DFT results

hexagonal BN, defect pair of an interstitial hydrogen atom and a substitutional magnesium impurity at the boron site, at the measured lattice, charge 0, atom: Mg with 4 N at 1.91 to 2.16 Å and 1 H at 2.00 Å, part of the defect by r2SCAN ΔSCF (remark: such values missed their lab check, which had only other elements; the frozen core may make Mg's shifts 10 to 20% too large) => Mg 2p core-level shift with respect to Mg_B in the -1 charge state 2.46 eV, initial-state component of the Mg 2p XPS chemical shift, referenced to magnesium substituting for boron in the -1 charge state 2.42 eV, final-state screening term in ΔE_B(Mg 2p) relative to Mg_B(q = -1) 0.04 eV